DFT results

With MACE-MPA-0 (machine-learned potential), we obtain for SnSiGe2O8 (C2/m, monoclinic) (ordered, space group C2/m, 67% unlike pairs) a ΔE vs. P-1 order of -10.22 meV/atom.